Calculated properties

Na₂PdH₆ (space group #225), (111)-oriented surface, 4.2 Å film by DFT-r2SCAN → ionization energy 5.9 eV